gas-phase dissociative electron attachment e⁻ + GeF4(NHMe2) → GeF3(NHMe2) + F⁻
functional: B2GP-PLYP-D3(BJ)//ωB97X-D3(BJ)
remark: not checked against measurements
thermochemical threshold energy at 0 K: 1.98 eV

gas-phase ion-pair dissociation e⁻ + MnO2Cl → MnO2⁺ + Cl⁻ + e⁻
functional: r2SCAN-D4//ωB97X-D3(BJ)
remark: not checked against measurements; the double hybrid and the other functionals disagree; a ground state's spin is unsure
thermochemical threshold energy at 0 K: 10.06 eV

gas-phase dissociative ionization e⁻ + AlMe2(OH) → AlMe(OH) + CH3⁺ + 2 e⁻
functional: PBE0-D3(BJ)//ωB97X-D3(BJ)
remark: not checked against measurements
thermochemical threshold energy at 0 K: 13.36 eV

the gas-phase dissociative ionization e⁻ + Mo(NtBu)2(NMe2) → Mo(NtBu)(NMe2)⁺ + NtBu + 2 e⁻
functional: ωB97M-V//ωB97X-D3(BJ)
remark: not checked against measurements; a ground state's spin is unsure
thermochemical threshold energy at 0 K: 11.01 eV

gas-phase dissociative ionization e⁻ + Hf(OEt)3 → Hf(OEt)2 + OEt⁺ (rearranged) + 2 e⁻
functional: ωB97M-V//ωB97X-D3(BJ)
remark: not checked against measurements
thermochemical threshold energy at 0 K: 11.00 eV

SiH(OSiH3)⁺ + H + 2e⁻ channel in electron ionization of gaseous SiH2(OSiH3)
functional: r2SCAN-D4//ωB97X-D3(BJ)
remark: not checked against measurements
thermochemical threshold energy at 0 K: 10.82 eV

the gas-phase dissociative ionization e⁻ + Zr(NCO)(OMe)3 → Zr(NCO)(OMe)2⁺ + OCH3 + 2 e⁻
functional: ωB97M-V//ωB97X-D3(BJ)
remark: not checked against measurements
thermochemical threshold energy at 0 K: 11.25 eV

process e⁻ + Se(CF3)Cl → SeCl⁻ + CF3 (DEA, gas phase)
functional: B2GP-PLYP-D3(BJ)//ωB97X-D3(BJ)
remark: not checked against measurements
thermochemical threshold energy at 0 K: 0.04 eV

the gas-phase dissociative electron attachment e⁻ + O2CH → HCO⁻ + O, parent molecule: the neutral radical of the formato ligand
functional: B2GP-PLYP-D3(BJ)//ωB97X-D3(BJ)
remark: not checked against measurements
thermochemical threshold energy at 0 K: 3.84 eV

gas-phase ion-pair formation e⁻ + Ir(hfac)(C2H4) → Ir(hfac)⁻ + C2H4⁺ + e⁻, hfac: hexafluoroacetylacetonato
functional: B2GP-PLYP-D3(BJ)//ωB97X-D3(BJ)
remark: not checked against measurements
thermochemical threshold energy at 0 K: 11.36 eV

gas-phase dissociative ionization e⁻ + TiCl4(SMe2) → TiCl3(SMe2)⁺ + Cl + 2 e⁻
functional: r2SCAN-D4//ωB97X-D3(BJ)
remark: not checked against measurements
thermochemical threshold energy at 0 K: 10.45 eV

the gas-phase dissociative ionization e⁻ + Mo(CO)(PMe3) → Mo(CO) + PMe3⁺ + 2 e⁻
functional: ωB97M-V//ωB97X-D3(BJ)
remark: not checked against measurements
thermochemical threshold energy at 0 K: 9.30 eV

BI2⁻ formation by electron attachment to gas-phase BBrI2 with loss of a neutral bromine atom
functional: ωB97M-V//ωB97X-D3(BJ)
remark: not checked against measurements
thermochemical threshold energy at 0 K: 2.23 eV

gas-phase ion-pair dissociation e⁻ + BClI2 → BClI⁺ + I⁻ + e⁻
functional: B2GP-PLYP-D3(BJ)//ωB97X-D3(BJ)
remark: not checked against measurements
thermochemical threshold energy at 0 K: 7.41 eV

gas-phase reaction e + Al(GeH3)Cl2 → Al(GeH3)Cl + Cl⁺ + 2e
functional: PBE0-D3(BJ)//ωB97X-D3(BJ)
remark: not checked against measurements
thermochemical threshold energy at 0 K: 17.82 eV

gas-phase dissociative ionization e⁻ + Mo(EtCp)(CO)2(NO) → Mo(EtCp)(CO)(NO) + CO⁺ + 2 e⁻
functional: ωB97M-V//ωB97X-D3(BJ)
remark: not checked against measurements
thermochemical threshold energy at 0 K: 16.24 eV

gas-phase ion-pair dissociation e⁻ + BFBr2 → BBr2⁺ + F⁻ + e⁻
functional: CCSD(T)//ωB97X-D3(BJ)
remark: not checked against measurements
thermochemical threshold energy at 0 K: 10.78 eV

the gas-phase dissociative electron attachment e⁻ + WOCl4(OH2) → WCl4(OH2)⁻ + O
functional: PBE0-D3(BJ)//ωB97X-D3(BJ)
remark: not checked against measurements
thermochemical threshold energy at 0 K: 3.72 eV

CF3CHI⁺ + H + 2e⁻ channel in electron ionization of gaseous CF3CH2I, parent molecule: 1,1,1-trifluoro-2-iodoethane
functional: r2SCAN-D4//ωB97X-D3(BJ)
thermochemical threshold energy at 0 K: 12.98 eV

gas-phase dissociative electron attachment e⁻ + ScCl3(SMe2) → ScCl2(SMe2)⁻ + Cl
functional: ωB97M-V//ωB97X-D3(BJ)
remark: not checked against measurements; a ground state's spin is unsure
thermochemical threshold energy at 0 K: 4.81 eV

gas-phase ion-pair formation e⁻ + GeCl2(py) → GeCl(py)⁺ + Cl⁻ + e⁻, py: pyridine
functional: r2SCAN-D4//ωB97X-D3(BJ)
remark: not checked against measurements
thermochemical threshold energy at 0 K: 6.40 eV

gas-phase dissociative electron attachment e⁻ + BMe2(OH) → BMe(OH) + CH3⁻
functional: CCSD(T)//ωB97X-D3(BJ)
remark: not checked against measurements
thermochemical threshold energy at 0 K: 4.33 eV

the gas-phase dissociative ionization e⁻ + HfF3(NH2) → HfF3⁺ + NH2 + 2 e⁻
functional: ωB97M-V//ωB97X-D3(BJ)
remark: not checked against measurements
thermochemical threshold energy at 0 K: 12.67 eV

the gas-phase dissociative electron attachment e⁻ + SiCl2BrI → SiCl2I + Br⁻
functional: B2GP-PLYP-D3(BJ)//ωB97X-D3(BJ)
remark: not checked against measurements
thermochemical threshold energy at 0 K: 0.51 eV